At the r2SCAN+rVV10 level, Ba2Zn2Sb2O in P6_3/mmc, No. 194 shows a rate of change of the band gap with pressure of -21.9 meV/GPa, a calculated band gap volume deformation potential of 1.14 eV, a calculated derivative of the smallest direct gap with respect to ln V of -2.08 eV and a K of 52.1 GPa.